Simulation summary

- silicon, interstitial rhodium atom (Rh<sub>i</sub>), charge state 0, total spin 1/2, approximate point group C2v: PBEsol on HSE06 geometries (remark: not a gapped ground state in this method; sensitive to the k-mesh) spin population summed over all Rh atoms 0.26 electrons, spin population summed over all Si atoms 0.74 electrons